DFT results

| Compound | Case | Method | Remark | Result |
|---|---|---|---|---|
| MoOCl3/Mo(110) adsorption system | - | rev-vdW-DF2 | some starts fell apart, so it may be short-lived | change in zero-point vibrational energy (ZPVE) upon adsorption 0.01 eV; total net Bader charge summed over the adsorbate atoms -2.12 e; ΔWF on adsorption, 1.12 nm² per adsorbate -0.34 eV; highest adsorbate normal-mode frequency (harmonic approximation) 448 cm-1 |
| CH3OH/Ru(10-15) adsorption system | - | rev-vdW-DF2 | - | change in zero-point vibrational energy (ZPVE) upon adsorption 0.04 eV; total net Bader charge summed over the adsorbate atoms 0.02 e; ΔWF on adsorption, 1.35 nm² per adsorbate -0.41 eV; highest adsorbate normal-mode frequency (harmonic approximation) 3299 cm-1 |
| AlH2(iPr-amd) adsorbed on Cu(111) | iPr-amd: N,N'-diisopropylacetamidinate | rev-vdW-DF2 | some starts fell apart, so it may be short-lived | change in zero-point vibrational energy (ZPVE) upon adsorption 0 eV; total net Bader charge summed over the adsorbate atoms 0.37 e; ΔWF on adsorption, 1.41 nm² per adsorbate -1.29 eV; highest adsorbate normal-mode frequency (harmonic approximation) 3079 cm-1 |
| SiHF3 adsorbed on Ir(211) | - | rev-vdW-DF2 | - | change in zero-point vibrational energy (ZPVE) upon adsorption 0.01 eV; total net Bader charge summed over the adsorbate atoms -0.04 e; ΔWF on adsorption, 1.09 nm² per adsorbate 0.11 eV; highest adsorbate normal-mode frequency (harmonic approximation) 2278 cm-1 |
| Al(C2H5)I2 on Al/Sc-terminated Al3Sc(111) | - | rev-vdW-DF2 | some starts fell apart, so it may be short-lived | change in zero-point vibrational energy (ZPVE) upon adsorption -0.01 eV; total net Bader charge summed over the adsorbate atoms -0.82 e; ΔWF on adsorption, 1.16 nm² per adsorbate -0.01 eV; highest adsorbate normal-mode frequency (harmonic approximation) 2980 cm-1 |
| SiH3F adsorbed on Mo/Si-terminated tetragonal MoSi2(110) | - | rev-vdW-DF2 | - | change in zero-point vibrational energy (ZPVE) upon adsorption -0.06 eV; total net Bader charge summed over the adsorbate atoms -0.47 e; ΔWF on adsorption, 1.25 nm² per adsorbate 0.41 eV; highest adsorbate normal-mode frequency (harmonic approximation) 2104 cm-1 |
| BHCl2/Ni(111) adsorption system | - | rev-vdW-DF2 | - | change in zero-point vibrational energy (ZPVE) upon adsorption -0.01 eV; total net Bader charge summed over the adsorbate atoms -0.40 e; ΔWF on adsorption, 0.85 nm² per adsorbate -0.23 eV; highest adsorbate normal-mode frequency (harmonic approximation) 1825 cm-1 |
| Al(CH3CH(CH3)O)(C2H5)2 adsorbed on Al-terminated γ-TiAl(110) | - | rev-vdW-DF2 | some starts fell apart, so it may be short-lived | change in zero-point vibrational energy (ZPVE) upon adsorption 0.01 eV; total net Bader charge summed over the adsorbate atoms -1.03 e; ΔWF on adsorption, 1.37 nm² per adsorbate -0.47 eV; highest adsorbate normal-mode frequency (harmonic approximation) 3014 cm-1 |
| Al(CH3)2Br adsorbate on Al3Ta(110), Al-terminated | - | rev-vdW-DF2 | - | change in zero-point vibrational energy (ZPVE) upon adsorption 0.01 eV; total net Bader charge summed over the adsorbate atoms -0.85 e; ΔWF on adsorption, 1.4 nm² per adsorbate 0.10 eV; highest adsorbate normal-mode frequency (harmonic approximation) 3003 cm-1 |
| atomic Cl adsorbed on Al-terminated θ-CuAl2(001) | - | rev-vdW-DF2 | - | change in zero-point vibrational energy (ZPVE) upon adsorption 0.02 eV; total net Bader charge summed over the adsorbate atoms -0.84 e; ΔWF on adsorption, 1.46 nm² per adsorbate 0.39 eV; highest adsorbate normal-mode frequency (harmonic approximation) 281 cm-1 |
| CH4 bound to the (001) face of β-Mo2N terminated by both molybdenum and nitrogen | - | rev-vdW-DF2 | - | change in zero-point vibrational energy (ZPVE) upon adsorption 0.02 eV; total net Bader charge summed over the adsorbate atoms -0.04 e; ΔWF on adsorption, 1.08 nm² per adsorbate -0.30 eV; highest adsorbate normal-mode frequency (harmonic approximation) 3074 cm-1 |
| AlH2(CH3CH(CH3)O)/Al3Ti(110) (Al-terminated) | - | rev-vdW-DF2 | - | change in zero-point vibrational energy (ZPVE) upon adsorption 0.04 eV; total net Bader charge summed over the adsorbate atoms -1.00 e; ΔWF on adsorption, 1.4 nm² per adsorbate -0.23 eV; highest adsorbate normal-mode frequency (harmonic approximation) 3019 cm-1 |
| CH3CH(CH3)NCHCHNC(CH2)CH3 on Al/Ni-terminated NiAl(110) | - | rev-vdW-DF2 | - | change in zero-point vibrational energy (ZPVE) upon adsorption -0.01 eV; total net Bader charge summed over the adsorbate atoms -1.72 e; ΔWF on adsorption, 1.64 nm² per adsorbate -0.83 eV; highest adsorbate normal-mode frequency (harmonic approximation) 3034 cm-1 |
| AlH2(N(CH3)2) adsorbate on the Al/Ir-terminated (110) surface of IrAl | - | rev-vdW-DF2 | a bond is so stretched that an adsorbate may be little more than its pieces | change in zero-point vibrational energy (ZPVE) upon adsorption 0.04 eV; total net Bader charge summed over the adsorbate atoms 0.91 e; ΔWF on adsorption, 1.02 nm² per adsorbate -0.80 eV; highest adsorbate normal-mode frequency (harmonic approximation) 2994 cm-1 |
| CH3CH2CH2CH3/Rh(211) adsorption system | - | rev-vdW-DF2 | - | change in zero-point vibrational energy (ZPVE) upon adsorption -0.07 eV; total net Bader charge summed over the adsorbate atoms 0.01 e; ΔWF on adsorption, 1.07 nm² per adsorbate -0.47 eV; highest adsorbate normal-mode frequency (harmonic approximation) 3016 cm-1 |
| CH3CHO adsorbate on RuAl(100), Al-terminated | - | rev-vdW-DF2 | - | change in zero-point vibrational energy (ZPVE) upon adsorption 0.03 eV; total net Bader charge summed over the adsorbate atoms -1.55 e; ΔWF on adsorption, 1.07 nm² per adsorbate 0.65 eV; highest adsorbate normal-mode frequency (harmonic approximation) 2976 cm-1 |
| cyclo[CH(SiI3)CHCHCHCH] adsorbed on silicon-terminated C54-TiSi2(111) | - | rev-vdW-DF2 | - | change in zero-point vibrational energy (ZPVE) upon adsorption 0.02 eV; total net Bader charge summed over the adsorbate atoms -1.09 e; ΔWF on adsorption, 1.36 nm² per adsorbate -0.09 eV; highest adsorbate normal-mode frequency (harmonic approximation) 3115 cm-1 |
| SiF2 adsorbate on NbSi2(10-12), Si-terminated | - | rev-vdW-DF2 | - | change in zero-point vibrational energy (ZPVE) upon adsorption 0.05 eV; total net Bader charge summed over the adsorbate atoms -0.16 e; ΔWF on adsorption, 1.53 nm² per adsorbate 0.14 eV; highest adsorbate normal-mode frequency (harmonic approximation) 852 cm-1 |
| CH2CCCCH2 adsorbed on Sc/Si-terminated ScSi(010) (axes c < a < b) | - | rev-vdW-DF2 | - | change in zero-point vibrational energy (ZPVE) upon adsorption 0.02 eV; total net Bader charge summed over the adsorbate atoms -2.36 e; ΔWF on adsorption, 1.16 nm² per adsorbate 0.61 eV; highest adsorbate normal-mode frequency (harmonic approximation) 3049 cm-1 |
| MoF3 adsorbate on Mo3Si(110), Si-terminated | - | rev-vdW-DF2 | - | change in zero-point vibrational energy (ZPVE) upon adsorption 0.04 eV; total net Bader charge summed over the adsorbate atoms -1.21 e; ΔWF on adsorption, 1.35 nm² per adsorbate 0.58 eV; highest adsorbate normal-mode frequency (harmonic approximation) 612 cm-1 |
| SiF3CH3 adsorbed at the Si-terminated (011) face of MnP-structured RhSi, with axes b < a < c | - | rev-vdW-DF2 | - | change in zero-point vibrational energy (ZPVE) upon adsorption 0.01 eV; total net Bader charge summed over the adsorbate atoms -0.06 e; ΔWF on adsorption, 1.58 nm² per adsorbate 0.02 eV; highest adsorbate normal-mode frequency (harmonic approximation) 3034 cm-1 |
| C2H4 on Al/Co-terminated CoAl(110) | - | rev-vdW-DF2 | - | change in zero-point vibrational energy (ZPVE) upon adsorption 0.02 eV; total net Bader charge summed over the adsorbate atoms -0.59 e; ΔWF on adsorption, 0.91 nm² per adsorbate -0.49 eV; highest adsorbate normal-mode frequency (harmonic approximation) 3052 cm-1 |
| Si2H6 on the silicon-terminated IrSi(011) surface, Miller index referred to axes b < a < c | - | rev-vdW-DF2 | some starts fell apart, so it may be short-lived | change in zero-point vibrational energy (ZPVE) upon adsorption -0.01 eV; total net Bader charge summed over the adsorbate atoms 0.03 e; ΔWF on adsorption, 1.57 nm² per adsorbate -0.36 eV; highest adsorbate normal-mode frequency (harmonic approximation) 2170 cm-1 |
| PH3 adsorbate on CoSi2(111), Si-terminated | - | rev-vdW-DF2 | - | change in zero-point vibrational energy (ZPVE) upon adsorption 0.11 eV; total net Bader charge summed over the adsorbate atoms 0.11 e; ΔWF on adsorption, 1.12 nm² per adsorbate -0.53 eV; highest adsorbate normal-mode frequency (harmonic approximation) 2293 cm-1 |
| cyclic CH2CH2CH2CH2CH2 adsorbed on Si-terminated TaSi2(10-12) | - | rev-vdW-DF2 | - | change in zero-point vibrational energy (ZPVE) upon adsorption 0 eV; total net Bader charge summed over the adsorbate atoms -0.06 e; ΔWF on adsorption, 1.53 nm² per adsorbate -0.11 eV; highest adsorbate normal-mode frequency (harmonic approximation) 2992 cm-1 |
| Ta(CH3)3Cl2* on the N-terminated ε-TaN(10-11) surface | - | rev-vdW-DF2 | some starts fell apart, so it may be short-lived | change in zero-point vibrational energy (ZPVE) upon adsorption 0.05 eV; total net Bader charge summed over the adsorbate atoms -0.73 e; ΔWF on adsorption, 1.12 nm² per adsorbate 0.51 eV; highest adsorbate normal-mode frequency (harmonic approximation) 3054 cm-1 |